Calculated properties

Calculations on an In atom (bonded to 5 O; 3.99 Å from the defect) at interstitial H (charge -1; as H on metal; nearest metals Ga at 1.6 Å, Zn at 2.3 Å, Zn at 2.5 Å, In at 3.1 Å and Ga at 3.1 Å) in a-InGaZnO4 (cooling rate 270 K/ps) with HSE06 on r2SCAN geometries (remark: such values missed their lab check, which had only other elements; a learned potential made the glass; usually not the lowest form at this charge) yield a ¹¹⁵In quadrupolar coupling constant C_Q of 330 MHz.